Calculated properties

With hybrid DFT (HSE06), we obtain for vanadium at the hafnium position in m-HfO2 (charge 0, spin 1/2, about C1 symmetry, nucleus: O with 3 Hf at 2.14 to 2.25 Å and 1 V at 2.18 Å, 2.18 Å from the atom with the most spin) an isotropic hyperfine interaction with the oxygen-17 nucleus of 2.59 MHz, an axial component of the ¹⁷O hyperfine tensor, (A∥ − A_iso)/2 of -2.56 MHz, a nuclear quadrupole coupling constant of ¹⁷O of -1.89 MHz, an asymmetry parameter of the electric-field-gradient (EFG) tensor of 0.23, a site spin magnetisation (Voronoi-cell integration) of 0.003 electrons and a PAW-sphere p spin population of the atom of -0.004 electrons.